crystal & symmetry & system & method & remark & result \\
\hline
gas-phase protolysis MoH2(EtCp)2 + HI → MoH2(EtCp)I + EtCpH & - & EtCpH: 1-ethylcyclopentadiene & ωB97X-D3(BJ) & - & Mo-I distance (new bond in the first product) 2.58 Å; Mo-I Mayer bond order (new bond in the first product) 1.05; Hirshfeld charge on the Mo in the first product 0.35 e; H-C distance (new bond in the second product) 1.11 Å; H-C Mayer bond order (new bond in the second product) 0.92 \\
ferroelectric t-PbZr₀.₅Ti₀.₅O₃(001) (P4mm) between (001)-oriented nickel plates with no voltage across them & - & 17 cation planes thick, ending in (Zr,Ti)O2, ordered alloy, fcc Ni strained to fit the film, abrupt single-domain model, planes counted from the interface that the polarization points away from & r²SCAN+rVV10 & not checked against measurements & mean cation Bader charge in cation plane 1 2.37 e; mean cation Bader charge in cation plane 2 1.41 e; mean cation Bader charge in cation plane 3 2.46 e; mean cation Bader charge in cation plane 4 1.41 e; mean cation Bader charge in cation plane 5 2.47 e; mean cation Bader charge in cation plane 6 1.40 e \\
non-crystalline In–Ga–Zn oxide with [In]:[Ga]:[Zn] = 2:1:2 & - & Zn atom (bonded to 4 O; 2.43 Å from the defect) at interstitial H (charge -1; as a hydroxyl; nearest metals Zn at 2.4 Å, Zn at 2.5 Å, In at 2.7 Å, In at 2.9 Å and In at 3.0 Å) & LAK on r²SCAN geometries & such values missed their lab check; a learned potential made the glass; it may ionize in a larger cell; metals trap two of the electrons, and in HSE06 such forms are almost never as stable as charge +1; includes a lasting rearrangement of the glass & quadrupole coupling C_Q of ⁶⁷Zn 18.6 MHz \\
reaction Ti(CH3CH(CH3)O)4* → Ti(CH3CH(CH3)O)3* + CH3CH(CH3)O* on Si-terminated C54-TiSi2(111) precovered with 7.7 CH3 per nm² & - & 1.82 nm² cell & harmonic transition-state theory on rev-vdW-DF2 & this method missed its lab check on clean surfaces' barriers; the surface itself rearranges; the layer rearranges into a higher form than its reference, and a lower one may exist; a lower path, on which other bonds change too, may exist; may be too fast, as any rise to the separated fragments isn't counted & log10 of the reaction probability per collision from the gas (300 °C, if the layer doesn't block it) -28.0 \\
pristine (100) face of TiN & - & ordered monolayer of the thiol C6HF5S (R-SH → RS* + ½ H2, R = pentafluorophenyl), 2.8 molecules per nm², 1 per cell & rev-vdW-DF2 & this kind of calculation missed its lab check; such tilts were far too large & tilt of the tails from the surface normal 48 degrees \\
ZrC & Fm3̄m & F bound to the Zr vacancy, F next to 5 Zr and 2 C, host C displaced off the lattice sites, including the vacancy's formation, F taken from F2 gas, removed Zr referred to the pure element & r2SCAN & not checked against measurements & solution energy (without zero-point energy) 2.59 eV; solution energy (with zero-point energy) 2.61 eV \\
adsorbed Al(Me-amd)(CH₃)₂ on the aluminum-terminated (100) face of NiAl & - & Me-amd: N,N'-dimethylacetamidinate & rev-vdW-DF2 & some starts fell apart, so it may be short-lived & zero-point energy change on adsorption 0.02 eV; work function change on adsorption (one adsorbate per 1.0 nm²) -0.64 eV; highest harmonic wavenumber of the adsorbate 3024 cm-1 \\
first transition state for cleavage of the Si–N bond in the SiCN cluster model Si(CH₂SiH₃)(OH)₂-NHSiH₃ by H₂PO₄⁻ in aqueous solution & - & 3 further explicit waters, etchant at 1 mol/L, associative path; at this point: Si-O forms & B3LYP-D4/C-PCM & - & Si-N distance (bond to the leaving group) 1.865 Å; magnitude of the imaginary frequency 53 cm-1; Si-O distance (forming bond) 2.792 Å; angle between the forming bond and the bond to the leaving group 165 degrees \\